First-principles data

crystal  space group  functional  remark  E_mix (ref. Al5AsSe4 and Al5AsTe4, both Immm) [meV per atom]
Al5AsTeSe3  Imm2  PBEsol  doubtful: the cell and its end members may not have kept one structure  15.08